Formula	Symmetry	Functional	Average self-force constant of Mg [N/m]	Average self-force constant of V [N/m]	Average self-force constant of O [N/m]
MgVO₃ (magnesium vanadium oxide)	Pnma	r2SCAN+U	128	351	209